Calculated properties

Compound	Space group	System	Method	Remark	Result
monoclinic HfO2	P21/c	Al on Hf's site next to interstitial Cu, charge +3, spin 1/2, about C1 symmetry	PBEsol on HSE06 geometries	-	combined contribution of all aluminum atoms to the net spin magnetisation 0.00 electrons; combined contribution of all copper atoms to the net spin magnetisation 0.00 electrons; combined contribution of all hafnium atoms to the net spin magnetisation -0.02 electrons; combined contribution of all oxygen atoms to the net spin magnetisation 1.02 electrons
Mo3Si	Pm-3n, #223	bound N–vacancy pair, with the vacancy on the Si site,	PBEsol on rescaled r2SCAN geometries	not checked against measurements	log10 of the vacancy concentration per host atom required to trap 50% of the N at 100 °C -30.0; log10 of the vacancy concentration per host atom required to trap 50% of the N at 400 °C -16.8; log10 of the vacancy concentration per host atom required to trap 50% of the N at 800 °C -10.7
beta-Ga2O3	C2/m	Li on Ga's site next to N on O's site, charge +1, at a 3-fold site of O and a 4-fold site of Ga, C1 symmetry	r²SCAN	-	length of the defect's N-O bond 1.278 angstrom; mean separation of the defect's lithium atom from 2 neighbouring oxygen atoms 1.789 angstrom; net spin magnetic moment 2 Bohr magnetons
gaseous SeBr4	-	name: selenium tetrabromide	binary-encounter-Bethe (BEB) theory on Hartree-Fock orbitals with an ωB97M-V threshold	this method missed its lab check	maximum total electron-impact ionization cross section 19.2 Å²
W/Ag(100) (single adatom)	-	-	RPBE	the same calculation in r2SCAN+rVV10 missed its lab check on metal adatoms	E_b of the adatom relative to the free atom (negative = bound) -2.184 eV
HCOOH* → COOH* + H* on Ru(0001) precovered with 1.3 dmpd nm⁻²	-	1.59 nm² cell, dmpd: 2,4-dimethylpentadienyl	harmonic transition-state theory on optB88-vdW//rev-vdW-DF2	the same calculation in rev-vdW-DF2 missed its lab check on clean surfaces' barriers; the saddle has no imaginary mode on a rigid slab; any barrier to entering the layer is left out	log10 of the probability of reaction per impinging gas molecule at 300 °C, provided the layer does not block it -0.1
a-HfO2/1L-WSe2 heterostructure	-	Se atom (bonded to 3 W at 2.50 Å; 3.5 Å from the defect's centre; 1.4 Å into the monolayer WSe2 from the other interface) at a Se vacancy (charge -1; spin moment 1 μB; 1.6 Å into the monolayer WSe2 from the interface) in a stack	PBEsol ΔSCF on HSE06+D3(BJ) geometries	atoms' shifts narrowly missed their lab check; one small model of the interface; the mean of any spin-split line	Se 3d XPS shift relative to the mean line of pristine monolayer WSe2 -0.51 eV
C	Fd-3m, #227	substitutional As impurity next to an interstitial H atom, net spin 0 μB at charge +2 and 1 μB at charge +1	HSE06 + one-dimensional multiphonon theory	the pair isn't bound at some charges; the carrier changes its orbital on the way; one vibration describes it poorly; depends on where the coupling is taken; such values missed their lab check badly, and real capture can be far faster	direct nonradiative multiphonon hole capture cross section at T = 300 K, initial charge state +1 3.6e-20 cm²; direct nonradiative multiphonon hole capture cross section at T = 150 K, initial charge state +1 4.4e-21 cm²; direct nonradiative multiphonon hole capture cross section at T = 450 K, initial charge state +1 9.8e-20 cm²; hole capture coefficient C_p at 300 K by direct multiphonon capture, initial charge state +1 5.4e-13 cm³/s; local Arrhenius activation energy of the cross-section for capturing a hole at charge +1, near 300 K 0.07 eV
H-terminated Ge(111) (one H per surface Ge atom)	-	etch step (*Ge)SiI3 + H2O(g) → *GeH + SiI3(OH)(g) (H2O breaking the last Si-Ge back bond), 1.25 nm² cell	HSE06-D3(BJ)//r2SCAN+rVV10 with a ωB97M-V cluster correction	r2SCAN+rVV10 missed its lab check on barriers	ΔE‡ relative to the adsorbed reactants 1.90 eV; barrier height relative to the separated reactants 1.70 eV; energy barrier for the back reaction from the adsorbed product complex 2.29 eV; max(E_later − E_earlier) over all pairs of states on the reaction pathway, desorption included 1.90 eV
amorphous In-Zn-O with In:Zn = 1:2	-	O atom (bonded to 2 In and 2 Zn; 3.70 Å from the defect) at interstitial H (charge -1; as H on metal; nearest metals Zn at 1.6 Å, In at 1.9 Å, Zn at 2.1 Å, Zn at 2.6 Å and Zn at 3.2 Å)	HSE06 on r2SCAN geometries	such values missed their lab check; a learned potential made the glass; usually not the lowest form at this charge	oxygen-17 quadrupolar coupling C_Q 2.67 MHz
HfZrO4	Pc	vacancy of Hf, net spin 0 μB at charge 0 and 1 μB at charge -1	HISS	the same atoms are lower as another defect; a lower electronic state was found; one vibration describes it poorly; such values missed their lab check	Huang–Rhys factor on the q = 0 potential energy surface, starting from the q = -1 structure 32; effective vibrational quantum ħΩ at charge 0 along the generalized coordinate Q between charge states 0 and -1 96 meV; Huang–Rhys factor on the q = -1 potential energy surface, starting from the q = 0 structure 120; effective vibrational quantum ħΩ at charge -1 along the generalized coordinate Q between charge states 0 and -1 34 meV
BN	F-43m, #216	Mn atom occupying a B lattice site, charge +1, spin 1/2, about D2d symmetry, nucleus: B with 4 N at 1.54 to 1.57 Å, 2.61 Å from the atom with the most spin, mean of 4 alike	DD-PBE0 on HSE06 geometries	-	¹¹B Fermi contact term A_iso 13.4 MHz; dipolar hyperfine coupling T of ¹¹B (A∥ = a_iso + 2T) 2.06 MHz; ¹¹B nuclear quadrupole coupling eQV_zz/h 0.53 MHz; Voronoi spin population of the atom 0.011 electrons
gas-phase dissociative ionization e⁻ + Ge(MeCp)2 → Ge(MeCp)⁺ + MeCp + 2 e⁻	-	-	PBE0-D3(BJ)//ωB97X-D3(BJ)	not checked against measurements	thermochemical threshold at 0 K 7.58 eV
quartz-type GeO2	-	Y atom occupying a Ge lattice site next to the O vacancy, in its lowest form at each charge	r²SCAN	not checked against measurements	relaxation volume in charge state +1 with the Fermi level at the valence band maximum -3.0 Å³; defect relaxation volume in charge state +1 at E_F = E_CBM 3.7 Å³; linear strain dependence of the formation energy under in-plane biaxial tension on (001), defect charge +1, Fermi level pinned at the valence band edge 22 meV/%; minimum ∂E_form/∂ε over orientations, uniaxial tension along [100] with lateral relaxation, charge state +1, Fermi level at E_v -12 meV/%; max ∂E_form/∂ε for [100] uniaxial stress, tension positive, maximum taken over orientations, charge state q = +1, ε_F = VBM 26 meV/%
H2* → 2 H* on aluminum-terminated Al3Ta(110) precovered with 6.5 iodine atoms per square nanometre	-	1.4 nm² cell	r2SCAN+rVV10//rev-vdW-DF2	the same calculation in rev-vdW-DF2 missed its lab check on clean surfaces' barriers; the layer has a lower arrangement that the search missed; the layer rearranges into a higher form than its reference, and a lower one may exist; the saddle is mainly another motion than the bond's breaking	forward activation barrier from the adsorbed reactant 0.86 eV; transition-state energy relative to the gas-phase reactant 0.82 eV
single In_N substitutional defect in the first atomic layer of TiN(100)	-	In relaxes off the site	RPBE on rescaled rev-vdW-DF2 geometries	the same calculation in rev-vdW-DF2 missed its lab check on pure metals; run without spin, though it may be magnetic; reference state: run without spin, though it may be magnetic	E_seg (vs. equivalent site 4.3 Å deep, negative when this site is preferred) -8.09 eV